Simulation summary

[r2SCAN+rVV10] ScF3 (100) facet at its site of sixfold coordination, ligand transfer F* + Hacac → acac* + HF, which hands acac to a top Sc atom (originally bonded to 6 F), surface area of 1.62 nm² per cell (remark: the saddle covers only part of the step): O-Sc separation at the saddle point (bond formed in the reaction) = 2.01 Å, H-F separation at the saddle point (bond formed in the reaction) = 0.97 Å, hydrogen-oxygen distance in the transition-state geometry, for the bond that breaks = 1.57 Å, fluorine-scandium distance in the transition-state geometry, for the bond that breaks = 2.72 Å, lower limit of the imaginary vibrational frequency at the transition state = 54 cm^-1